Calculated properties

Calculations on inverse Heusler Fe₂NiSi (double counting: fixed, bands: r2scan, kelvin: 600) with r²SCAN+DMFT at 600 K with a fixed double counting, paramagnetic, with an assumed rate for phonons yield a DMFT resistivity at 600 K of 179 micro-ohm cm and a DMFT Seebeck coefficient at 600 K of -25 μV/K. With r²SCAN+DMFT at 600 K with a fixed double counting, paramagnetic, with an assumed rate for phonons, we obtain for Mn₄GaS₅ in I4/m (double counting: fixed, bands: r2scan, kelvin: 600) a DMFT resistivity at 600 K of 404 micro-ohm cm and a paramagnetic DMFT Seebeck coefficient at 600 K of -2 μV/K. Calculations on Mn₂FeAl in Imm2 with r²SCAN+DMFT at 600 K with a fixed double counting, paramagnetic, with an assumed rate for phonons yield a DMFT resistivity at 600 K of 149 micro-ohm cm and a paramagnetic DMFT Seebeck coefficient at 600 K of -1 μV/K. Calculations on ScMnCo2Si2 in P21/m (double counting: fixed, bands: r2scan, kelvin: 600) with r²SCAN+DMFT at 600 K with a fixed double counting, paramagnetic, with an assumed rate for phonons yield a DMFT resistivity at 600 K of 232 micro-ohm cm and a DMFT Seebeck coefficient at 600 K of -18 μV/K.